Compound  Space group  Case  Theory  Strain normal to the (0001) plane [%]
trigonal ReRu  P3m1, #156  (0001) in-plane biaxial strain of -1.5%  DFT (PBEsol)  0.906
rhombohedral GaInO3  R32, #155  (0001) in-plane biaxial strain of -2%  DFT (PBEsol)  1.946
hexagonal Ga3Hf5  P63/mcm, #193  (0001) in-plane biaxial strain of -2.4%  r2SCAN meta-GGA  1.476
trigonal ordered W0.5Mo0.5S0.5Te1.5  P3m1, #156  (0001) in-plane biaxial strain of -1.2%  rev-vdW-DF2  0.575
Ru9Rh  P-6m2  -2.4% biaxial strain in the (0001) plane  r2SCAN meta-GGA  1.345
rhombohedral Al2MgS2Se2  R-3m, #166  (0001) in-plane biaxial strain of -1.6%  PBE+D3(BJ)  0.802
trigonal CIn2OTi4  P-3m1, #164  (0001) in-plane biaxial strain of -1.5%  DFT (PBEsol)  1.139
hexagonal GeSb4Te7  P-3m1, #164  (0001) in-plane biaxial strain of +1.2%  r²SCAN+rVV10  -1.326
CuIn2SnO6  P-6m2  -1% biaxial strain in the (0001) plane  r2SCAN meta-GGA  1.081
trigonal ordered CuAl0.25Ga0.75O2  P-3m1, #164  (0001) in-plane biaxial strain of +1.2%  DFT (PBE)  -0.466
Mo2SeTe3  P3m1  +0.75% biaxial strain in the (0001) plane  PBE+D3(BJ)  -0.336
trigonal ordered Si0.25Ge0.75  P3m1, #156  (0001) in-plane biaxial strain of -1.5%  DFT-LDA  0.528
hexagonal ordered AlSe0.5S0.5  P-6m2, #187  (0001) in-plane biaxial strain of +2.25%  PBE+D3(BJ)  -1.251
trigonal NbO6Zr2  P-3m1, #164  (0001) in-plane biaxial strain of +3.6%  r2SCAN meta-GGA  -4.403
HfZr2Ti2N5  R-3m  -1.6% biaxial strain in the (0001) plane  DFT (PBEsol)  1.273
Mg2STe  P3m1  -2% biaxial strain in the (0001) plane  DFT (PBEsol)  2.063